Calculated properties

compound  symmetry  method  remark  magnetization M [μ_B/atom]  experiment
La4Au2O  Fd-3m  r2SCAN+rVV10  -  0.0  -
Ni6InTe2  I4mm  DFT-r2SCAN  the magnetic order is undecided  0.0  -
Zr3NiAs2  Pnma  DFT-r2SCAN  -  0.0  -
Ag3SnTe3  R-3  r2SCAN+rVV10  -  0.0  -
LiCuO2  C2/m  DFT-r2SCAN  -  0.0  -
MgAl2GeN4  I-42m  DFT-HSE06  -  0.0  -
ZnIn16Ge7Te32  I-4  HSEsol  -  0.0  -
sodium tetrachloroindate  Pbcn  r2SCAN+rVV10  -  0.0  -
CdNi7C32O32  R3  r2SCAN+rVV10  -  0.0  -
Sc4Te5  C2/m  DFT-r2SCAN  -  0.0  -
zinc-blende ZnO  -  HSE06+D3  -  0.0  ZnO (P63mc): saturation moment per atom 0.0045 μB (298 K, defect-induced, 480 nm sputtered oxygen-tuned film; thicker films diamagnetic, SQUID magnetometry)
Y7InCr8Te8O48  P-1  r2SCANh  -  0.0  -
KRh4Ge6  I-42m  DFT-r2SCAN  -  0.0  -
CoPt3O6  Cmmm  r2SCAN+U  -  0.0  -
Zr3CuN  Cmcm  DFT-r2SCAN  -  0.0  -
HgZnSeS  R3m  r2SCAN+rVV10  -  0.0  -
In28Ga3BO48  P-1  DFT-r2SCAN  -  0.0  -
CuMg2GaS4  I-42m  r2SCAN+rVV10  -  0.0  -
Y15RuAu16  Fm-3m  DFT-r2SCAN  -  0.0  -
Sn3Ge  P-4m2  DFT-r2SCAN  -  0.0  -
InSn16(BF4)7F28  Cm  r2SCAN+rVV10  -  0.0  -
V7Ge  Pm-3  DFT-r2SCAN  -  0.0  -
Pr3SnC  Pm-3m  DFT-r2SCAN  4f moments left out  0.0  -
Cs3Mo15Te17  P63/m  DFT-r2SCAN  -  0.0  -